DFT results

According to PBE, a (11-20)-oriented Pb3CdS4 surface (R-3m) (thickness t = 6.2 Å) has a γ_surf of 0.40 J m⁻². According to LDA, a (100)-oriented ordered CoGe0.5Si0.5 surface (P21) (thickness t = 13.4 Å) (remark: doubtful: it includes the strain energy of another functional's geometry) has a γ_surf of 1.91 J m⁻². According to PBEsol, the (111) surface of L12 Ni3Mn (Pm-3m) (4.0 Å film) has a γ_surf of 2.36 J m⁻². At the PET-OMat-S (machine-learned potential) level, the (100) surface of HfVB2 (Pmn21) (9.2 Å film) shows a γ_surf of 2.93 J m⁻². At the PBEsol level, a (11-20)-oriented PbCdSTe surface (R3m) (thickness t = 6.4 Å) (remark: doubtful: it includes the strain energy of another functional's geometry) shows a γ_surf of 0.27 J m⁻². At the PBEsol level, a (100)-oriented Pt2Mo-type VNi2 surface (Immm) (thickness t = 3.7 Å) shows a γ_surf of 2.96 J m⁻². According to PBEsol, a (010)-oriented ordered Ge0.5Si0.5O2 surface (Cmmm) (thickness t = 6.1 Å) has a γ_surf of 0.89 J m⁻². At the PBE level, a (001)-oriented TiSi2-type titanium digermanide surface (thickness t = 11.0 Å) shows a γ_surf of 1.51 J m⁻². At the LDA level, a (100)-oriented In2GaP3 surface (I-4m2) (thickness t = 4.0 Å) (remark: doubtful: it includes the strain energy of another functional's geometry) shows a γ_surf of 0.69 J m⁻². At the MEAM (force field) level, a (111)-oriented iridium surface (thickness t = 11.2 Å) shows a γ_surf of 2.84 J m⁻². According to r2SCAN, a (110)-oriented B2 MgSc surface (thickness t = 10.1 Å) has a γ_surf of 1.17 J m⁻². According to PBEsol, the (11-20) surface of Zr2CN (R-3m) (8.2 Å film) has a γ_surf of 3.18 J m⁻². According to WC, the (10-10) surface of TaMo3N4 (P-3m1) (7.4 Å film) (remark: doubtful: it includes the strain energy of another functional's geometry) has a γ_surf of 2.48 J m⁻². According to SevenNet-0+D3(BJ) (machine-learned potential), a (11-20)-oriented ordered ZnS0.2Se0.4Te0.4 surface (R3m) (thickness t = 4.1 Å) has a γ_surf of 0.40 J m⁻². According to PBE, a (100)-oriented BaSrTiO4 surface (I4mm) (thickness t = 7.9 Å) (remark: doubtful: it includes the strain energy of another functional's geometry) has a γ_surf of 0.80 J m⁻². According to r2SCAN+rVV10, the (010) surface of MgSiP2 (Pna21) (12.1 Å film) (remark: doubtful: it includes the strain energy of another functional's geometry) has a γ_surf of 0.89 J m⁻². At the PET-OMat-S (machine-learned potential) level, the (100) surface of TiVO4 (Pmn21) (7.4 Å film) shows a γ_surf of 0.43 J m⁻². At the PET-OMat-S (machine-learned potential) level, a (11-20)-oriented Ga2AlAs3 surface (P3m1) (thickness t = 10.2 Å) shows a γ_surf of 0.61 J m⁻². According to PBE, the (11-20) surface of InGaTe2 (R-3m) (8.3 Å film) (remark: doubtful: it includes the strain energy of another functional's geometry) has a γ_surf of 0.09 J m⁻². At the SevenNet-0 (machine-learned potential) level, a (11-20)-oriented CaFI surface (P63/mmc) (thickness t = 5.5 Å) shows a γ_surf of 0.12 J m⁻². At the TPSS level, the (11-20) surface of GaAlO3 (R3m) (7.7 Å film) (remark: doubtful: it includes the strain energy of another functional's geometry) shows a γ_surf of 1.44 J m⁻². Experiment gives the (110) surface of ZnTe (F-43m) a surface energy of 0.56 J/m² ((110) face, fracture energy, fracture experiments). According to LDA, the (110) surface of ZnTe (F-43m) (10.6 Å film) has a γ_surf of 0.44 J m⁻². According to MACE-MPA-0 (machine-learned potential), a (010)-oriented ordered Zr0.5Ti0.5Si2 surface (Amm2) (thickness t = 9.0 Å) has a γ_surf of 1.99 J m⁻². At the PBE level, a (001)-oriented CoNiGeSi surface (P21) (thickness t = 13.6 Å) (remark: doubtful: it includes the strain energy of another functional's geometry) shows a γ_surf of 0.95 J m⁻².